| Compound | Symmetry | Case | Method | Work function Φ [eV] |
|---|---|---|---|---|
| HfGeSe | P4/nmm | (100) surface, 14.7 Å film | TASK | 4.1 |
| Ta₂WB₂ (tantalum tungsten boride) | P4/mbm, #127 | (100) facet, film thickness 15.2 Å | HSE06 hybrid DFT | 4.2 |
| intermetallic SrCaAg | C2/m, #12 | (110) facet, film thickness 12.1 Å | r²SCAN+D3(BJ) | 2.5 |
| intermetallic MgV₅Ru₆ | - | (001) slab, t_film ≈ 13 Å, surface ∥ parent {110}_cubic, outermost Ru → Os | HSE06 hybrid DFT | 5.2 |
| intermetallic Au₂Al | I4₁/amd, #141 | (001) facet, film thickness 11.4 Å | r2SCAN meta-GGA | 4.6 |
| YRh2PdGa4 | R-3m | (11-20) surface, 10.5 Å film | HSE12s | 4.4 |
| intermetallic CaYIr | - | (110) slab, thickness ~7 Å, Sr replacing the outermost Ca atoms | SCAN+rVV10 | 2.8 |
| intermetallic Ba₂Rh | P3̄m1, #164 | (112̄0) facet, film thickness 6.6 Å | DFT (PBEsol) | 2.3 |
| Pd₄AgO₈ (palladium silver oxide) | C2/m, #12 | (110) facet, film thickness 5.2 Å | DFT (PBEsol) | 6.2 |
| intermetallic Y₅PdCu₄ | P4/mmm, #123 | (101) facet, film thickness 10.1 Å | HISS | 3.4 |
| intermetallic Y₅AuCu₄ | P4/mmm, #123 | (101) facet, film thickness 10.2 Å | HSEsol | 3.5 |
| intermetallic TiMo₂ | P3̄m1, #164 | (101̄0) facet, film thickness 7.6 Å | r2SCAN meta-GGA | 4.0 |
| intermetallic YbSn₃ | - | (111) slab, thickness ~11 Å, Ge replacing the outermost Sn atoms | r2SCAN meta-GGA | 3.6 |
| CrAs₂ (chromium arsenide) | Cmc2₁, #36 | (010) facet, film thickness 17.0 Å | r2SCAN meta-GGA | 5.0 |
| CoPtNi2 | I4/mmm | (100) surface, 9.0 Å film | HSE06 hybrid DFT | 4.4 |
| rhombohedral Ni₃Se₂ | R32, #155 | (101̄0) facet, film thickness 5.1 Å | DFT-LDA | 4.9 |